rhombohedral In5N4P (R3m)
functional: GFN1-xTB (tight binding)
Voigt–Reuss–Hill shear modulus: 25.44 GPa
isotropic Young's modulus in the Voigt–Reuss–Hill (VRH) scheme: 68.08 GPa
stiffness matrix element C11: 104.9 GPa
stiffness matrix element C12: 52.20 GPa
stiffness matrix element C13: 49.95 GPa
stiffness matrix element C33: 118.3 GPa

trigonal ordered Sn0.5Ge0.25Si0.25 (P3m1)
functional: BEEF-vdW
DOS within ~0.2 eV of EF: 0.159 states/eV per atom

trigonal LaAu2AgAl2 (P-3m1)
functional: DFT-PBEsol
lowest zone-center optical phonon frequency (negative if imaginary): 67.51 cm^-1
phonon-limited in-plane resistivity ρab at 300 K: 18.31 μΩ·cm
c-axis ρe-ph at 300 K: 58.64 μΩ·cm
λ: 0.564
electronic MFP λe (T = 300 K): 6.527 nm

monoclinic ordered CuScS0.5Te1.5 (C2), under biaxial strain of +0.5% in the (100) plane
functional: r²SCANh+SOC
calculated lowest direct band-gap energy E_dir: 1.078 eV
ΔE vs. the undeformed cell: 0.353 meV/atom
average in-plane stress (σxx + σyy)/2 (tensile > 0): 0.470 GPa

tetragonal Nb4GaSi (I422)
functional: HSEsol+SOC
atomic volume: 16.2 Å3/atom

monoclinic KSeS7 (Cm)
functional: vdW-DF2
atomic volume: 29.6 Å3/atom

hexagonal La2Cu2GeGa (P-6m2)
functional: DFT (r2SCAN)
out-of-plane (c-axis) ρλ product: 53.49 10⁻¹⁶ Ω m²

PbSe2 (I4/mcm), +1.5% uniaxial strain along [100], other dimensions held
functional: optB88-vdW
lowest zone-center optical phonon frequency (negative if imaginary): -26.06 cm^-1

orthorhombic ordered Ge0.25Si0.75 (Pmma), +1% [100] uniaxial strain
functional: GFN1-xTB (tight binding)
ΔE vs. the undeformed cell: 0.802 meV/atom
uniaxial stress σ (positive in tension): 1.140 GPa

monoclinic AgZn2AlSeS3 (Cm)
functional: DFT (r2SCAN)
remark: doubtful
reciprocal of the direction-averaged inverse hole effective mass: 0.572 m0

TiCuCoAl (F-43m)
functional: PET-OMat-S (machine-learned potential)
remark: without LO-TO splitting
highest optical phonon frequency at Γ: 309 cm^-1

orthorhombic TaNb2Au6Pb3 (Cmmm), in the TaNb2Au6Ga3 lattice
functional: DFT (r2SCAN)
mean NN distance: 2.806 Å
average nearest-neighbor distance at the 12-coordinate Pb site: 2.963 Å